DFT-PBEsol gives the (11-20) surface of LiGaTe2 (R3m, #160) (8.7 Å slab) a surface energy of 0.20 J/m^2.